With r2SCAN, we obtain for SrPtO3 (Cmcm) (at 300 K) a 50% thermal conductivity accumulation frequency at 100 nm grain size of 126 cm^-1 and a 90% thermal conductivity accumulation frequency at 100 nm grain size of 358 cm^-1.
With r2SCAN+rVV10, we obtain for Sr2Ag2SbP (P-6m2) (T = 600 K) a κ_ph ∥ a of 0.88 W m⁻¹ K⁻¹, a LTC along the b-axis of 0.88 W m⁻¹ K⁻¹ and a lattice thermal conductivity along the c axis of 0.60 W m⁻¹ K⁻¹.